DFT results

Formula & System & Method & Remark & Infrared intensity I⊥ (per cell, field perpendicular to the surface plane) [km/mol] \\
\hline
α-cristobalite SiO₂(101) surface with 4.9 single silanol groups per nm² & band of the Si-O stretch of OH bonded to Si (mixed with the bend of OH bonded to Si; motion of the slab's own bonds; the higher in wavenumber of 2 such; one mode per cell) at the reacting site before the step Zr-O-H* + Hf(NMe2)4 → Zr-O-Hf(NMe2)3* + HNMe2 (earlier: ZrCl4 binds at O-H and loses Cl as HCl, then H2O replaces the grafted group's Cl with OH, releasing HCl (three times)), computational cell 1.6 nm² in area & rev-vdW-DF2 & not checked against measurements & 63 \\